We ran LDA on a sheet of HfPtS2Se2 (+0.8% biaxial strain in its plane) (remark: doubtful) and found that its electron affinity is 5.44 eV.
We ran PBE0@PBE on a sheet of CdS and found that its electron affinity is 3.82 eV.
We ran PBE on a two-dimensional (2D) nanosheet of bismuth trichloride and found that its electron affinity is 4.62 eV.
We ran HSE06 on a two-dimensional (2D) nanosheet of ZrSnS4 (uniaxial strain of +1% in the sheet plane, transverse to the shortest primitive vector) and found that its electron affinity is 6.13 eV.
When a two-dimensional (2D) nanosheet of SnSSe (biaxial strain ε∥ = +3%) is calculated with PBEsol (remark: doubtful), the electron affinity is 5.54 eV.
We ran HSE06+D3(BJ) on a sheet of As2Se3 (+2.4% uniaxial strain along a shortest lattice vector) and found that its electron affinity is 4.41 eV.
We ran HSE03 on a two-dimensional (2D) nanosheet of ordered MoSe0.5S1.5 (biaxial strain ε∥ = -1.6%) (remark: doubtful) and found that its electron affinity is 3.57 eV.
When a two-dimensional (2D) nanosheet of AsP (biaxial strain ε∥ = +1.5%) is calculated with PBE+D3, the electron affinity is 3.82 eV.
We ran PBE on a two-dimensional (2D) nanosheet of ordered W0.5Mo0.5O3 (remark: doubtful) and found that its electron affinity is 6.97 eV.
When a two-dimensional (2D) nanosheet of CuBrCl is calculated with PBE+U, the electron affinity is 5.70 eV.
We ran PBE+D3(BJ) on a two-dimensional (2D) nanosheet of SnBiSbSe4 (remark: doubtful) and found that its electron affinity is 4.86 eV.
We ran HSE06 on a two-dimensional (2D) nanosheet of tin(IV) selenide and found that its electron affinity is 5.19 eV.